6-layer WSe<sub>2</sub> film with stacking AbA BcB AbA CaC AbA BcB, lettered from the bottom, stacking order: bottom → top, anions: uppercase by LDA (remark: not checked against measurements) -> lattice constant (fixed at the lone layer's) 3.252 Å, electrostatic potential step (vacuum above minus below) -68.3 mV, out-of-plane 2D polarization (positive upward) -0.605 pC/m